Computed values

## Nb4TiCN4 [P-6m2]
r2SCAN-L results
electronic density of states near the Fermi level (within about 0.2 eV): 0.490 states/eV per atom

## Ti₃C₂N [P3̄m1]
MACE-MPA-0 (machine-learned potential) results
remark: without LO-TO splitting
maximum zone-center phonon frequency (no LO-TO splitting): 684 cm^-1

## As₂S₂Te [R3m], using the Sb₂S₂Te cell parameters
vdW-DF2 results
computed direct gap E_g,dir: 0.528 eV

## Cd₂OS [P3m1], P = 0.5 GPa
PBEsol results
computed energy band gap: 0.00 eV

## BaTaNbF₆ [P312]
PBEsol results
remark: doubtful
hole eff. mass (directional harmonic avg.): 0.277 mₑ

## Pb₃Zn₂Se₅ [R3m], +2% (0001) biaxial strain
HSE06 results
computed energy band gap: 1.25 eV

## K₃Cu₃Sb₂ [R3̄m]
PBEsol results
remark: doubtful
ε_∞ (isotropic average): 8.889
orientationally averaged refractive index in the long-wavelength limit: 2.981

## ordered ReS₀.₅Se₀.₅Te [P3m1]
r2SCAN+D3(BJ) results
remark: doubtful
magnetization M: 0.22 Bohr magnetons per atom